{"formula": "Cd2Zn6S7Se", "sg": "P3m1, trigonal", "xc": "PBEsol+D3", "effective mass of electrons [mₑ]": 0.16}
{"formula": "Cd2ZnCl6", "sg": "C2/m", "xc": "optB88-vdW", "effective mass of electrons [mₑ]": 0.37}
{"formula": "ZrSi2O6", "sg": "C222, orthorhombic", "case": "(001) plane strained biaxially by +3.6%, remaining dimensions unchanged", "xc": "r²SCAN", "effective mass of electrons [mₑ]": 0.74}
{"formula": "MgZn2O3", "sg": "C2/m", "case": "+1.6% uniaxial strain along [100]", "xc": "GGA-PBE", "effective mass of electrons [mₑ]": 0.24}
{"formula": "ZrS2 (zirconium sulfide)", "sg": "P2_1/c, monoclinic", "case": "under uniaxial strain of -0.75% in the [001] direction", "xc": "GGA-PBEsol", "effective mass of electrons [mₑ]": 0.56}
{"formula": "PbSi2N4", "sg": "P21/m", "xc": "RPBE", "effective mass of electrons [mₑ]": 0.42}
{"formula": "Zr3Si3N8", "sg": "R3, rhombohedral", "xc": "GGA-PBE", "effective mass of electrons [mₑ]": 1.09}
{"formula": "La2Y2Al2O9 (lanthanum yttrium aluminum oxide)", "sg": "P3m1, trigonal", "xc": "LDA", "effective mass of electrons [mₑ]": 0.67}
{"formula": "SrCdAsI", "sg": "Pmm2, orthorhombic", "xc": "GGA-PBEsol", "effective mass of electrons [mₑ]": 0.20}
{"formula": "HfZrO3S", "sg": "Pmm2, orthorhombic", "xc": "vdW-DF-C09", "remark": "doubtful", "effective mass of electrons [mₑ]": 0.58}
{"formula": "Ge4SSe2Te", "sg": "Pm, monoclinic", "xc": "rev-vdW-DF2", "effective mass of electrons [mₑ]": 0.28}
{"formula": "ScGe2TaO6", "sg": "Fm-3m", "case": "at 4.5 GPa", "xc": "GGA-PBE", "effective mass of electrons [mₑ]": 0.29}
{"formula": "delafossite CuInO2", "sg": "R-3m, rhombohedral", "xc": "LDA", "effective mass of electrons [mₑ]": 0.47}
{"formula": "CaZn3O4 (calcium zinc oxide)", "sg": "Pm, monoclinic", "xc": "GGA-PBE", "effective mass of electrons [mₑ]": 0.22}
{"formula": "Na2TaNbO6 (sodium tantalum niobium oxide)", "sg": "R3, rhombohedral", "case": "[1-100]–[0001] shear strain: +0.75%", "xc": "GGA-PBEsol", "remark": "doubtful: the k-points may have missed a band edge, or a crossing of bands", "effective mass of electrons [mₑ]": 2.71}
{"formula": "TiO2(B)", "sg": "C2/m, monoclinic", "case": "(001) plane strained biaxially by +2.4%, remaining dimensions unchanged", "xc": "LDA", "effective mass of electrons [mₑ]": 2.23, "experiment": "unstrained TiO2 (anatase, I41/amd): electron mass = 1 m_e (smallest effective mass, slightly oxygen-deficient)"}
{"formula": "InAsO4", "sg": "Cmcm, orthorhombic", "xc": "rSCAN", "effective mass of electrons [mₑ]": 0.31}
{"formula": "GaAlO3 (gallium aluminum oxide)", "sg": "Cm, monoclinic", "case": "(100) plane strained biaxially by +0.75%", "xc": "GGA-PBE", "effective mass of electrons [mₑ]": 0.32}
{"formula": "W3MoS7Se", "sg": "P3m1", "case": "-1.5% uniaxial strain along [1-100], other dimensions held", "xc": "GGA-PBE", "remark": "doubtful", "effective mass of electrons [mₑ]": 0.57}
{"formula": "PtZrTiS6 (platinum zirconium titanium sulfide)", "case": "2D slab, +0.75% equibiaxial in-plane strain", "xc": "RPBE", "effective mass of electrons [mₑ]": 1.31}
{"formula": "RbIF2", "sg": "R-3m, rhombohedral", "xc": "GGA-PBEsol", "effective mass of electrons [mₑ]": 1.41}
{"formula": "MgCdSn2O4", "sg": "Pm", "xc": "PBE+D3(BJ)", "effective mass of electrons [mₑ]": 0.43}
{"formula": "MgZnSe2 (magnesium zinc selenide)", "sg": "Cm, monoclinic", "xc": "rev-vdW-DF2+U", "effective mass of electrons [mₑ]": 0.15}
{"formula": "PbGe4Se2Te3", "sg": "Cm, monoclinic", "xc": "GGA-PBEsol", "remark": "doubtful: the gap is so narrow that the bands may be inverted", "effective mass of electrons [mₑ]": 0.14}
{"formula": "ZnSiO3", "sg": "Imm2, orthorhombic", "case": "(010) plane strained biaxially by +1%", "xc": "GGA-PBEsol", "effective mass of electrons [mₑ]": 0.32}
{"formula": "Zn2CdGa2GeO8", "sg": "Cm", "case": "-1.5% uniaxial strain along [010], other dimensions held", "xc": "WC", "effective mass of electrons [mₑ]": 0.16}
{"formula": "Pb8S3Se5", "sg": "Pm, monoclinic", "case": "(001) plane strained biaxially by +1.6%", "xc": "rev-vdW-DF2", "effective mass of electrons [mₑ]": 0.14}
{"formula": "ScY2Al3N6 (scandium yttrium aluminum nitride)", "sg": "P3m1, trigonal", "case": "lattice parameters set to ScIn2Al3N6 values", "xc": "GGA-PBEsol", "effective mass of electrons [mₑ]": 1.25}
{"formula": "alpha-berlinite (AlPO4)", "xc": "LDA", "effective mass of electrons [mₑ]": 0.51}
{"formula": "Pb3Zr2TiO9 (lead zirconium titanium oxide)", "sg": "Amm2, orthorhombic", "case": "(100) plane strained biaxially by -4.5%, remaining dimensions unchanged", "xc": "GGA-PBE", "effective mass of electrons [mₑ]": 0.30}
{"formula": "Ga3PAsSb", "sg": "Imm2, orthorhombic", "case": "under uniaxial strain of -1.2% in the [001] direction", "xc": "GGA-PBEsol", "remark": "doubtful: the gap is so narrow that the bands may be inverted", "effective mass of electrons [mₑ]": 0.03}
{"formula": "tetragonal K2SnCl6", "case": "under uniaxial strain of +3% in the [001] direction", "xc": "GGA-PBE", "effective mass of electrons [mₑ]": 0.74}